First-principles data

Q: What does CCSD(T)//ωB97X-D3(BJ) give for gaseous OsF (name: osmium monofluoride) (remark: not checked against measurements)?
A: The first VDE of the corresponding monoanion is 2.19 eV.

Q: What does ωB97M-V//ωB97X-D3(BJ) give for the product complex of the gas-phase protolysis Ni(CH2CHCH2)Cp + HI → NiCpI + CH3CHCH2 (singlet) (remark: not checked against measurements)?
A: The enthalpy change from the free reactants at 298 K is -122.5 kJ mol⁻¹.

Task: estimate the LAK ΔSCF on r2SCAN geometries result for an In atom (with a share of the trapped electrons; neighbours O at 2.15, 2.19, 2.23, 2.36 and 2.64 Å; nearest metal In at 3.07 Å; 3.87 Å from the defect) at interstitial H (charge -1; as a hydroxyl; nearest metals Ga at 2.5 Å, Ga at 2.6 Å, In at 2.8 Å, Ga at 3.1 Å and Ga at 3.1 Å) in amorphous In-Ga-Zn oxide (In:Ga:Zn = 2:1:1) (remark: not checked against measurements; a learned potential made the glass; it may ionize in a larger cell; metals trap two of the electrons, and in HSE06 such forms are almost never as stable as charge +1; includes a lasting rearrangement of the glass; without the cell's charged background, about 0.2 eV higher per unit of positive charge).
Answer: ΔE_B(In 3d) with respect to the pristine-film In average -0.44 eV

Q: What does optB88-vdW//rev-vdW-DF2 give for HBr on the (111) surface of molybdenum (remark: the same calculation in rev-vdW-DF2 missed its lab check on binding energies)?
A: The adsorption Gibbs free energy ΔG_ads(T, p) at T = 200 °C and p = 10 Pa, harmonic approximation is 0.55 eV, the adsorption Gibbs free energy ΔG_ads(T, p) at T = 300 °C and p = 10 Pa, harmonic approximation is 0.76 eV and the adsorption Gibbs free energy ΔG_ads(T, p) at T = 400 °C and p = 10 Pa, harmonic approximation is 0.97 eV.

Task: estimate the HSE06 (relaxed in HSE06) result for an interstitial O2 molecule in a-InGaZnO of composition In:Ga:Zn = 1:2:1 (at a site beside a void where it rests at charge 0 as a triplet O2 molecule, with O bonded to no metal, and O bonded to Zn at 2.46 Å, Fermi level at the conduction band minimum, against O2 gas) (remark: a learned potential made the glass; not checked against measurements, and a related check on crystals missed; without dispersion; one site in one model).
Answer: energy of formation for charge state 0 0.65 eV, energy of formation for charge state -1 0.06 eV and energy of formation for charge state -2 -0.57 eV

Q: What does optB88-vdW//rev-vdW-DF2 give for the reaction Pt(CH3)3(Cp)* + H* → Pt(CH3)2(Cp)* + CH4* on Si-terminated PtSi(011) (axes b < a < c) (remark: the same calculation in rev-vdW-DF2 missed its lab check)?
A: The E_a relative to separately adsorbed reactants is 0.98 eV.

Task: estimate the ωB97M-V//ωB97X-D3(BJ) result for the gas-phase ligand exchange Si(CH3)3(N(CH3)2) + BH3 → SiH(CH3)3 + BH2N(CH3)2 (remark: not checked against measurements).
Answer: heat of reaction ΔH at 298 K -109.8 kJ mol⁻¹, ΔG_r at 1 bar and 100 °C -110.7 kJ mol⁻¹, ΔG_r at 1 bar and 200 °C -111.3 kJ mol⁻¹, ΔG_r at 1 bar and 300 °C -111.9 kJ mol⁻¹ and ΔG_r at 1 bar and 400 °C -112.5 kJ mol⁻¹

Q: What does HSE give for a V_Si defect in the near-interface region of SiO2-on-Si0.75Ge0.25(001) with Si0.75Ge0.25 pseudomorphically strained to Si (4.8 Å into the Si0.75Ge0.25 from interface 2, at a site bonded to 1 Ge + 3 Si, Fermi level at the VBM of Si0.75Ge0.25, against Si) (remark: one site in one model; a nearby site is lower; a lower state of another sort isn't counted; includes a wider rearrangement of the stack; not checked against measurements)?
A: The formation energy for a defect charge of -2 is 4.82 eV.

Q: What does scalar-relativistic ωB97M-V give for an isolated neutral Li–Zr atom pair (lowest electronic state found, head-on collision, by centre-of-mass energy) (remark: not checked against measurements)?
A: The r_min at 1 eV is 1.875 Å, the r_min at 3 eV is 1.576 Å, the r_min at 10 eV is 1.258 Å, the r_min at 30 eV is 1.000 Å, the r_min at 100 eV is 0.719 Å and the r_min at 300 eV is 0.500 Å.

Q: What does rev-vdW-DF2//r2SCAN+rVV10 give for MoOF4 adsorbed on a full inhibitor layer of (dimethylamino)trimethylsilane (bound by SiMe3(NMe2) + H* → SiC3H9* + C2H7N; 2.7 per nm²), less one molecule per cell, on a-Al2O3 slab with 7.2 surface OH per nm² (1.11 nm² cell) (remark: not checked against measurements; one patch of a glass that a learned potential made; the slab has a lower form)?
A: The non-dissociative adsorption energy (negative if bound) is -1.22 eV.

Task: estimate the r2SCAN-D4//ωB97X-D3(BJ) result for the negative-ion formation pathway Sc(NH2) + e⁻ → NH2⁻ + Sc in the gas phase (remark: not checked against measurements).
Answer: thermochemical threshold E_th(0 K) 3.27 eV

Task: estimate the ωB97X-D3(BJ) result for gaseous HfF3I.
Answer: dipole moment 0.33 D

Q: What does PBE0-D3(BJ)//ωB97X-D3(BJ) give for the gas-phase dissociative ionization e⁻ + Ta(O)H(OiPr)2 → Ta(O)H(OiPr)⁺ + OiPr + 2 e⁻ (remark: not checked against measurements)?
A: The thermochemical threshold E_th(0 K) is 12.54 eV.

Task: estimate the r²SCAN result for the Cu_Hf defect in Hf1 O4 Zr1 (space group Pc) (net spin 2 μB at charge -1 and 1 μB at charge -2).
Answer: configuration coordinate displacement ΔQ for the -1/-2 transition 2.02 amu^½ Å and largest atomic displacement between the -1 and -2 charge states 0.25 Å

Q: What does PBE0-D3(BJ)//ωB97X-D3(BJ) give for AsO2(OH)(g) dissociating to AsO2(g) and OH(g) (remark: not checked against measurements)?
A: The dissociation energy at 0 K is 3.06 eV.

Task: estimate the HSE06 (partly with r2SCAN force constants) + T-matrix and Boltzmann transport result for the Ru_Ga defect in Ga1 N1 (charge +1, no free-carrier scattering, 1e20 defects/cm³, averaged over directions) (remark: the same calculation in r2SCAN missed its lab check on dopants that give free carriers; the defect's scattering is probably a little low; from a small supercell, whose images affect the defect strongly).
Answer: phonon thermal conductivity at 300 K with mean free paths limited to 20 nm by boundary scattering 17.6 W m-1 K-1, phonon thermal conductivity at 300 K with mean free paths limited to 100 nm by boundary scattering 40.3 W m-1 K-1 and phonon thermal conductivity at 300 K with mean free paths limited to 1000 nm by boundary scattering 81.6 W m-1 K-1

Task: estimate the rev-vdW-DF2 result for H atom transfer from adsorbed WO(OH) to the Si-terminated (112) surface of tetragonal WSi2, leaving WO2*.
Answer: O-H bond length in the transition state (breaking bond) 1.33 Å, ν_imag of the transition state (magnitude, slab frozen) 1492 cm^-1, transition-state net Bader charge of the adsorbate -0.83 e and ΔE_ZPE‡ for the forward reaction -0.14 eV

Q: What does r2SCAN on r2SCAN+rVV10 geometries give for the adsorbed product of the step Ru(chd)(CO)3 → Ru(chd)(CO)2* + CO (chd = 1,3-cyclohexadiene) on α-cristobalite SiO2(101) with 4.9 single silanols per nm² (coverage 0.61 per nm²) (remark: the product may have lower forms)?
A: The vacuum level with the adsorbate relative to that of the adsorbate-free surface is -0.26 eV.

Task: estimate the PBE0-D3(BJ)//ωB97X-D3(BJ) result for the gas-phase ion-pair formation e⁻ + RuOF → RuO⁺ + F⁻ + e⁻ (remark: not checked against measurements; a ground state's spin is unsure).
Answer: thermochemical threshold E_th(0 K) 10.00 eV

Q: What does rev-vdW-DF2//r2SCAN+rVV10 give for the removal of one surface atom as H2O(g) on surface-hydroxylated m-HfO2(001) having 7.6 bridging hydroxyls (OH) per nm² and then taking up 7.6 HF/nm² (1.05 nm² cell) (remark: not checked against measurements; a rebuilt layer, which a real surface needn't reach; an upper bound)?
A: The ΔE_removal at the most favorable site found, with any ligands drawn from the surface is 0.87 eV.

Task: estimate the rev-vdW-DF2 result for splitting of chemisorbed SiHCl3 into adsorbed SiCl3 and a hydrogen adatom on Si-terminated CoSi2(111).
Answer: Si-H bond length in the transition state (breaking bond) 1.65 Å, ν_imag of the transition state (magnitude, slab frozen) 365 cm^-1, transition-state net Bader charge of the adsorbate -0.19 e and ΔE_ZPE‡ for the forward reaction -0.09 eV

Q: What does r²SCAN give for cleavage along the (100) plane of N1 Ti1 (space group Fm-3m) (cut between atomic planes 2.12 Å apart, with Ti and N outermost on both sides)?
A: The rigid decohesion energy at an opening of 1.05 Å is 2.548 J m⁻², the rigid decohesion energy at an opening of 1.4 Å is 2.948 J m⁻², the rigid decohesion energy at an opening of 1.9 Å is 3.217 J m⁻², the rigid decohesion energy at an opening of 2.6 Å is 3.392 J m⁻², the rigid decohesion energy at an opening of 3.6 Å is 3.512 J m⁻² and the decohesion energy for complete rigid separation is 3.600 J m⁻².

Task: estimate the ωB97M-V//ωB97X-D3(BJ) result for the gas-phase dissociative electron attachment e⁻ + dmamp → CH2NMe2⁻ + Me2CO (parent molecule: 1-dimethylamino-2-methyl-2-propoxyl radical) (remark: not checked against measurements).
Answer: thermochemical threshold E_th(0 K) 0.04 eV

Q: What does rev-vdW-DF2 give for Al in place of one Cu atom 1.8 Å below the Cu(100) surface?
A: The Al z-coordinate relative to the top atoms of the clean slab (positive towards vacuum) is -1.71 Å, the off-site relaxation distance of aluminum is 0.04 Å, the d_min(Al–Cu) is 2.53 Å, the Al Bader charge is 1.60 e and the maximum host-atom displacement Δr_max is 0.06 Å.

Task: estimate the r²SCAN result for an O atom (bonded to 3 In and 1 Ga at 1.88 to 2.64 Å) in reduced-density amorphous InGaZnO4 (ρ = 4.75 g cm⁻³) (defect-free, quenched sample 6) (remark: such values missed their lab check; a learned potential made the glass).
Answer: ¹⁷O NMR quadrupolar coupling parameter C_Q 1.33 MHz and asymmetry parameter of the nuclear quadrupole interaction 0.66

Task: estimate the LC-ωPBE-D3(BJ)/SMD//B3LYP-D4 result for the wet-chemical step in which aqueous OH⁻ breaks the Si-F bond on post-halogen-etch silicon (modeled as the cluster Si(SiH3)3-F) (no further explicit waters, etchant at 1 mol/L, associative path) (remark: this method missed its lab check; with so few waters the separated reactants lie too high, so the etchant seems too reactive).
Answer: Gibbs energy change ΔG for forming the prereaction complex from the separated reactants at 25 °C 21.9 kJ mol⁻¹, ΔG(INT) vs. separated reactants (adduct, 25 °C) -66.8 kJ mol⁻¹, relative free energy of TS2 at 25 °C (Si-F cleavage, separated reactants taken as zero) -41.7 kJ mol⁻¹ and product-complex free energy at 25 °C, referenced to the free reactants -70.0 kJ mol⁻¹

Task: estimate the rev-vdW-DF2 result for the band of the Hf-Cl stretch of Cl bonded to Hf (2 modes per cell) at the reacting site after the step O-H* + HfCl4 → O-HfCl3* + HCl on silicon (100)-(2×1) surface with one OH group and one hydrogen atom per dimer and the groups lined up on one side of the row (1.2 nm² cell) (remark: not checked against measurements; the product may have lower forms).
Answer: absolute IR intensity A per cell (E-field perpendicular to the surface) 25 km/mol

Q: What does LDA give for bilayer SnSe2 in antiparallel alignment as it slides from the AbC AcB to the AbC BaC configuration (at +2% biaxial strain, sites lettered from the bottom, anions in capitals) (remark: not checked against measurements)?
A: The lattice constant (fixed at the monolayer value under this strain) is 3.847 Å, the change in electrostatic potential difference across the slab (vacuum above minus vacuum below) is -99.4 mV, the out-of-plane 2D switchable polarisation (magnitude of ΔP_z/2) is 0.440 pC/m, the barrier height along the sliding path is 39.13 meV per unit cell, the area-normalized sliding barrier is 3.053 meV/Å² and the max. interlayer shear stress is 701 MPa.

Q: What does HSE give for V_O with 2 added H near the a-Al2O3/a-InGaZn4O7 interface (6.4 Å into the amorphous InGaZn4O7 from interface 1) (remark: one site in one model; shallow levels aren't counted; the passivant doesn't stay bonded at the defect; a nearby site is lower; a lower state of another sort isn't counted; includes a wider rearrangement of the stack)?
A: The lowest-formation-energy charge state with the Fermi level at the valence band edge of amorphous InGaZn4O7 is 4 e and the stable charge state at the CBM of amorphous InGaZn4O7 is 2 e.

Task: estimate the PBEsol + Kubo-Greenwood result for Pd randomly substituted for Si in Pd2 Si1 (space group P-62m) (5.8 per 100 lattice sites, or 17% of the Si sites, atoms at rest, averaged over directions) (remark: not checked against measurements; part may come from the host's own distortion; many defects may have changed form on relaxing).
Answer: residual electrical resistivity 81.9 μΩ cm and residual resistivity per unit defect concentration 14 μΩ cm per % of sites

Q: What does optB88-vdW//r2SCAN+rVV10 give for the reaction C6H6N* + H2O → aniline + OH* at a full inhibitor layer of aniline (bound by aniline + OH* → C6H6N* + H2O; 4.2 per nm²) on Cu2O(100) with 5.6 bridging OH per 100 Å² (model for the native oxide on copper) (1.43 nm² cell) (remark: r2SCAN+rVV10 missed its lab check on layers' densities and losses)?
A: The ΔE, separated reactants → separated products is 0.68 eV.

Task: estimate the transition-state theory on ωB97M-V//PBE0-D3(BJ) result for the gas-phase reaction SiH3(NSi2H6) → SiH(NSi2H6) + H2 (NSi2H6: disilylamido) (remark: not checked against measurements).
Answer: log10 of the high-pressure-limit rate constant in s⁻¹ at 200 °C -14.6, log10 of the high-pressure-limit rate constant in s⁻¹ at 300 °C -9.6 and log10 of the high-pressure-limit rate constant in s⁻¹ at 400 °C -6.0